Calculated properties

Task: estimate the r²SCAN result for Zr8C4O3 (C2/m).
Answer: minimum over directions of the r2SCAN phonon-limited resistivity ρ at 300 K 39.29 uOhm cm

Q: What does r²SCAN give for Y2Ni5Cu5 (Pmmm)?
A: The minimum over directions of the r2SCAN phonon-limited resistivity ρ at 300 K is 9.49 uOhm cm.

Q: What does r²SCAN give for Zn2Ag2La3Si4 (Immm)?
A: The minimum over directions of the r2SCAN phonon-limited resistivity ρ at 300 K is 45.41 uOhm cm.

Task: estimate the r²SCAN result for Zr2Ge (I4/mcm).
Answer: minimum over directions of the r2SCAN phonon-limited resistivity ρ at 300 K 12.26 uOhm cm

Task: estimate the r²SCAN result for Zr6O2N (Pnnm).
Answer: minimum over directions of the r2SCAN phonon-limited resistivity ρ at 300 K 44.98 uOhm cm

Q: What does r²SCAN give for Ag3PtY4 (Im-3m)?
A: The minimum over directions of the r2SCAN phonon-limited resistivity ρ at 300 K is 21.60 uOhm cm, the maximum-to-minimum directional resistivity ratio from the r²SCAN functional is 1.00, the ρph(77 K) from Ziman's formula with r2SCAN is 4.75 uOhm cm, the r2SCAN phonon-limited TCR at 300 K is 0.342 % per K, the τ_Drude (300 K, r2SCAN) is 9.0 fs and the unscreened plasma frequency ωp from the r²SCAN functional is 5.02 eV.

Task: estimate the r²SCAN result for Pt3Si (Pnma).
Answer: minimum over directions of the r2SCAN phonon-limited resistivity ρ at 300 K 29.41 uOhm cm

Task: estimate the r²SCAN result for Ni3Er4Si (Pmm2).
Answer: minimum over directions of the r2SCAN phonon-limited resistivity ρ at 300 K 37.69 uOhm cm

Task: estimate the r²SCAN result for Y3As2Se (Immm).
Answer: minimum over directions of the r2SCAN phonon-limited resistivity ρ at 300 K 16.31 uOhm cm

Q: What does r²SCAN give for CuZr4Ge (I422)?
A: The minimum over directions of the r2SCAN phonon-limited resistivity ρ at 300 K is 65.99 uOhm cm.

Q: What does r²SCAN give for mitrofanovite Pt3Te4 (R-3m)?
A: The minimum over directions of the r2SCAN phonon-limited resistivity ρ at 300 K is 14.44 uOhm cm, the maximum-to-minimum directional resistivity ratio from the r²SCAN functional is 3.40, the ρph(77 K) from Ziman's formula with r2SCAN is 3.70 uOhm cm, the r2SCAN phonon-limited TCR at 300 K is 0.348 % per K, the τ_Drude (300 K, r2SCAN) is 15.4 fs and the unscreened plasma frequency ωp from the r²SCAN functional is 4.10 eV.

Task: estimate the r²SCAN result for fluorite-type CoSi2 (Fm-3m).
Answer: minimum over directions of the r2SCAN phonon-limited resistivity ρ at 300 K 9.01 uOhm cm, maximum-to-minimum directional resistivity ratio from the r²SCAN functional 1.00, ρph(77 K) from Ziman's formula with r2SCAN 0.74 uOhm cm, r2SCAN phonon-limited TCR at 300 K 0.419 % per K, τ_Drude (300 K, r2SCAN) 12.6 fs and unscreened plasma frequency ωp from the r²SCAN functional 6.55 eV
Measurements on CoSi2 (Fm-3m) find a plasma energy of 5.8 eV (optical).

Q: What does r²SCAN give for Sc4SiTe3 (P2/c)?
A: The minimum over directions of the r2SCAN phonon-limited resistivity ρ at 300 K is 23.63 uOhm cm.

Task: estimate the r²SCAN result for AlPd2Y2 (Immm).
Answer: minimum over directions of the r2SCAN phonon-limited resistivity ρ at 300 K 17.08 uOhm cm, maximum-to-minimum directional resistivity ratio from the r²SCAN functional 3.64, ρph(77 K) from Ziman's formula with r2SCAN 5.14 uOhm cm, phonon-limited (1/ρ)(dρ/dT) at T = 300 K 0.353 % per K, τ_Drude (300 K, r2SCAN) 9.9 fs and unscreened plasma frequency ωp from the r²SCAN functional 4.18 eV

Task: estimate the r²SCAN result for ScIrGe (Pnma).
Answer: minimum over directions of the r2SCAN phonon-limited resistivity ρ at 300 K 70.44 uOhm cm

Task: estimate the r²SCAN result for CaLaSi4 (I-4m2).
Answer: minimum over directions of the r2SCAN phonon-limited resistivity ρ at 300 K 21.79 uOhm cm

Q: What does r²SCAN give for Ba3NaO2 (P21/m) (remark: relaxed again into space group Cmcm)?
A: The minimum over directions of the r2SCAN phonon-limited resistivity ρ at 300 K is 67.41 uOhm cm.

Task: estimate the r²SCAN result for TiScB4 (P6/mmm).
Answer: minimum over directions of the r2SCAN phonon-limited resistivity ρ at 300 K 6.76 uOhm cm

Q: What does r²SCAN give for PtAg3 (Pm-3m)?
A: The minimum over directions of the r2SCAN phonon-limited resistivity ρ at 300 K is 2.63 uOhm cm.

Q: What does r²SCAN give for Al2ZnTi (P4/mmm)?
A: The minimum over directions of the r2SCAN phonon-limited resistivity ρ at 300 K is 5.96 uOhm cm, the maximum-to-minimum directional resistivity ratio from the r²SCAN functional is 1.20, the ρph(77 K) from Ziman's formula with r2SCAN is 0.52 uOhm cm, the r2SCAN phonon-limited TCR at 300 K is 0.410 % per K, the τ_Drude (300 K, r2SCAN) is 27.5 fs and the unscreened plasma frequency ωp from the r²SCAN functional is 5.15 eV.

Q: What does r²SCAN give for AlZr3N (Cmcm)?
A: The minimum over directions of the r2SCAN phonon-limited resistivity ρ at 300 K is 15.87 uOhm cm.

Q: What does r²SCAN give for Cu2TmGe2 (I4/mmm)?
A: The minimum over directions of the r2SCAN phonon-limited resistivity ρ at 300 K is 12.57 uOhm cm.

Task: estimate the r²SCAN result for AuAgK2 (Cmcm).
Answer: minimum over directions of the r2SCAN phonon-limited resistivity ρ at 300 K 16.13 uOhm cm

Q: What does r²SCAN give for In5Li2 (P4/mbm)?
A: The minimum over directions of the r2SCAN phonon-limited resistivity ρ at 300 K is 17.56 uOhm cm.